DFT (PBEsol) gives CoCu2Al3 (space group C2/m) a Co–neighbour distance averaged over the 8 closest atoms of 2.505 Å and a Cu–neighbour distance averaged over the 8 closest atoms of 2.523 Å.
HSE12 predicts that trigonal CdS2SeSn2 (space group P3m1) has an electron band mass of 0.25 m0.